fluorite-type copper dialuminide (Fm-3m), (110) face, terminated by CuAl2 over CuAl2
functional: DFT (r2SCAN)
shift of the outer Cu atoms toward the vacuum, relative to the slab midplane: -0.03 Å
shift of the outer Al atoms toward the vacuum, relative to the slab midplane: -0.04 Å

Si2NCl5 (P2_1/c), (011) face, terminated by Cl over Cl, Cl, Cl and Si2Cl
functional: r2SCAN+rVV10
shift of the outer Cl atoms toward the vacuum, relative to the slab midplane: -0.08 Å

SrNiC2 (Amm2), (102) surface, ending in 2 C over Sr, from the bulk band edges
functional: hybrid DFT (HSE06)
conduction band minimum below the vacuum level: 2.00 eV

W0.65Pt0.35Se2 (P6_3/mmc), chemically disordered alloy
functional: r2SCAN+rVV10
remark: The cell didn't keep the structure that is given, since its atoms moved up to 1.4 Å from their sites, so its values are those of a distorted form
⟨W–Se⟩ bond length: 2.55 Å
⟨Pt–Se⟩ bond length: 2.68 Å

C9H10N4S2 (P-1), Si(N), chemical potentials from equilibrium with the compound's decomposition products, position 2i, (x, y, z) = (0.28, 0.49, 0.97)
functional: r2SCAN+rVV10 with HSE06 band edges
defect formation energy at the valence band maximum (q = +1): 4.58 eV
defect formation energy at the valence band maximum (q = 0): 5.75 eV
defect formation energy at the valence band maximum (q = -1): 8.16 eV

titanite-type CaGe2O5 (C2/c), (100) face, terminated by O over O and CaGe2O
functional: DFT (r2SCAN)
shift of the outer O atoms toward the vacuum, relative to the slab midplane: -0.17 Å

Sr3CoNb2O9 (C2/m), (201) surface, ending in SrO (out of Sr3O3) over CoNb2O6, from the bulk band edges
functional: r2SCAN+U
valence band maximum below the vacuum level: 3.84 eV

zinc-blende GeSi (F-43m), Ba(Ge), in the growth environment that most promotes this defect
functional: r2SCAN with HSE06 band edges
remark: further charges may be stable
defect formation energy at the valence band maximum (q = 0): 5.05 eV
defect formation energy at the valence band maximum (q = -1): 5.71 eV
defect formation energy at the valence band maximum (q = -2): 6.70 eV

GdLiCl4 (I4_1/a), (101) face, terminated by Cl over Li, from the bulk band edges
functional: DFT (r2SCAN)
conduction band minimum below the vacuum level: 4.58 eV

GaIn2BiS6 (P2_1/m), N(S), Wyck. 2e, frac. coords 0.46 0.25 0.73, defect's lowest-energy growth limit
functional: r2SCAN+rVV10 with HSE06 band edges
remark: further charges may be stable
E_form (E_F at midgap): 2.45 eV

NaSbBr4 (C2/c)
functional: hybrid DFT (HSE06)
theoretical monolayer bandgap E_g: 3.57 eV

Ca3GeN3 (R-3)
functional: DFT (r2SCAN)
Ge–N nearest-neighbor distance: 1.90 Å
Ca–N nearest-neighbor distance: 2.40 Å

Ba3OS2 (P-3m1), (10-11) face, terminated by a half layer of O over Ba, from the bulk band edges
functional: hybrid DFT (HSE06)
valence band maximum below the vacuum level: 4.66 eV

niobium monohydride (NbH) (Cccm), (111) face, terminated by H over 2 Nb
functional: DFT (r2SCAN)
shift of the outer H atoms toward the vacuum, relative to the slab midplane: 0.21 Å

Al3TmC3 (P6_3/mmc), V(C), Wyckoff 4f, x = 1/3, y = 2/3, z = 0.09, chemical potentials most favourable to this defect
functional: r2SCAN with HSE06 band edges
remark: further charges may be stable
defect formation energy at the valence band maximum (q = +2): -0.27 eV
defect formation energy at the valence band maximum (q = +1): 0.41 eV
defect formation energy at the valence band maximum (q = 0): 1.10 eV

beta-gallia, (C(O) + Ga(i)) complex
functional: DFT (r2SCAN)
remark: at or just beyond a band edge in HSE06
(1−/1+) thermodynamic transition level above the valence band edge: 3.61 eV